Simulation summary

Task: estimate the r2SCAN+rVV10 result for a substrate-free ZrO2 film with a thickness of 8 cation layers, cut parallel to the (101) plane of the polar Pca21 crystal (polarization along c, H2O adsorbed on both sides, 5 per side per 37 Å² surface cell) (remark: not checked against measurements; it may have no barrier to the lower form; some molecules are loosely bound and turn easily; sensitive to the arrangement of H; only metastable; the k-mesh can miss a band edge).
Answer: depth of the bulk conduction band minimum below the vacuum level of the positive polar face 0.22 eV and E_vac − E_CBM(bulk) at the negative polar face 3.80 eV

Q: What does HSE06 on r2SCAN+rVV10 geometries give for a substrate-free HfO2 film with a thickness of 6 cation layers, cut parallel to the (001) plane of the polar Pca21 crystal (in-plane lattice biaxially strained by +3%, c is the polar axis, negative face decorated with H⁺ and positive face with OH⁻, each at 1 per 28 Å²) (remark: not checked against measurements; sensitive to the arrangement of H; the k-mesh can miss a band edge)?
A: The depth of the bulk conduction band minimum below the vacuum level of the positive polar face is 1.53 eV and the E_vac − E_CBM(bulk) at the negative polar face is 0.92 eV.

Q: What does r2SCAN+rVV10 give for a substrate-free Hf0.5Zr0.5O2 film with a thickness of 2 cation layers, cut parallel to the (111) plane of the polar Pca21 crystal (polar axis along c, alternating Hf and Zr planes, clean surfaces) (remark: not checked against measurements; the k-mesh can miss a band edge)?
A: The depth of the bulk conduction band minimum below the vacuum level of the positive polar face is 2.31 eV and the E_vac − E_CBM(bulk) at the negative polar face is 3.07 eV.